First-principles data

Formula; System; Method; Shortest distance from the central hafnium atom to a ligand oxygen atom [Å]; Maximum Hf–O distance (central atom to ligand) [Å]; Narrowest O–Hf–O angle [deg]; Maximum O-Hf-O angle [deg]
gaseous Hf(OMe)4(OMe2); name: (dimethyl ether)tetramethoxohafnium; ωB97X-D3(BJ); 1.931; 2.356; 79; 178